Simulation summary

Task: estimate the transition-state theory on HSE06-D3(BJ)//r²SCAN+rVV10 result for the reaction F* + Hf(MeCp)2Me(OMe) → Me* + Hf(MeCp)2F(OMe) (Hf(MeCp)2Me(OMe) = methoxo(methyl)bis(methylcyclopentadienyl)hafnium) on amorphous SiO₂ surface with 4.1 F atoms per nm² (at a gas pressure of 10 Pa, in a 1.45 nm² simulation cell) (remark: r2SCAN+rVV10 missed its lab check on sticking probabilities; a lower path may exist; one patch of a glass that a learned potential made; the adsorbed molecule has a nearly broken bond; the slab has a lower form; with estimated vibrations).
Answer: log10 of the rate constant from the adsorbed state in s⁻¹ at 250 °C 1.0

Q: What does optB88-vdW//r²SCAN+rVV10 give for the reaction HfCl4 → HfCl3* + Cl* at a full inhibitor layer of (dimethylamino)trimethylsilane (bound by SiMe3(NMe2) → SiC5H14N* + ½ H2; 1.9 per nm²) on clean Cu(110) (supercell area of 1.08 nm²) (remark: not checked against measurements; from a constrained structure, not a true saddle; the inhibitors move aside, over an unknown barrier)?
A: The transition-state level, with the zero of energy at the separated reactants is -0.46 eV, the reaction barrier from the adsorbed state is 0.53 eV and the shift of the transition-state energy by the inhibitor, inhibited less uninhibited surface, each at its best site is 0.76 eV.

Q: What does r²SCAN+rVV10 give for the reaction RuO4 → RuO3* + O* at a full inhibitor layer of benzenethiol (bound by PhSH → C6H5S* + ½ H2; 1.9 per nm²) on clean Ru(0001) (supercell area of 1.57 nm²) (remark: an unconfirmed saddle; the inhibitors move aside, over an unknown barrier)?
A: The Bader charge of the reacting O atom at the transition state is -0.95 e.

Task: estimate the r²SCAN+rVV10 result for H2 adsorbed on amorphous HfO₂ with 6.7 OH per nm² after the reaction O-H* + CoCp2 → O-Co(C₅H₅)* + CpH (supercell area of 1.19 nm²) (remark: one patch of a glass that a learned potential made; the precursor's own reaction is doubtful; the reference surface relaxed to a lower form).
Answer: d_min(H_molecule–Hf_surface) 3.54 angstrom and Bader net charge of the adsorbate -0.01 e

Q: What does transition-state theory on rev-vdW-DF2//r²SCAN+rVV10 give for the reaction Ru(dmbd)(CO)3 → Ru(dmbd)(CO)2* + CO (Ru(dmbd)(CO)3 = tricarbonyl(2,3-dimethylbutadiene)ruthenium) on TiN(111):NH (one NH in each N site of the next layer to grow) (at a gas pressure of 10 Pa, in a 0.93 nm² simulation cell) (remark: not checked against measurements; a product has no bond to the surface, and might desorb)?
A: The −kB d ln k_des/d(1/T) of the gaseous product at 250 °C is 0.11 eV and the log10 of the desorption rate constant of the gaseous product in s⁻¹ at 250 °C is 12.8.

Task: estimate the ωB97M-V//r²SCAN+rVV10 result for the reaction N-H* + Ru(PhEt)(Et-chd) → N-Ru(PhEt)(Et-chd·H)* (Ru(PhEt)(Et-chd) = (1-ethyl-1,4-cyclohexadiene)(ethylbenzene)ruthenium) on a-Si₃N₄ (F: 4.3 nm⁻², NH: 4.3 nm⁻²) (supercell area of 1.16 nm²) (remark: not checked against measurements; its edge-sharing tetrahedra may be unusually reactive; one patch of a glass that a learned potential made; the path runs on past a lower product; the slab has a lower form).
Answer: ΔE, separated reactants → adsorbed products 0.35 eV

Q: What does transition-state theory on optB88-vdW//r²SCAN+rVV10 give for dicarbonyl(methylcyclopentadienyl)(nitrosyl)molybdenum adsorbed on a full inhibitor layer of aniline (bound by aniline → C6H6N* + ½ H2; 2.7 per nm²), less one molecule per cell, on bare W(110) (1.48 nm² cell) (remark: not checked against measurements; with estimated vibrations)?
A: The Arrhenius desorption activation energy of the intact molecule at 250 °C is 1.19 eV, the log10 of the first-order rate constant for molecular desorption in s⁻¹ at 150 °C is 7.9, the log10 of the first-order rate constant for molecular desorption in s⁻¹ at 250 °C is 10.6 and the log10 of the first-order rate constant for molecular desorption in s⁻¹ at 350 °C is 12.4.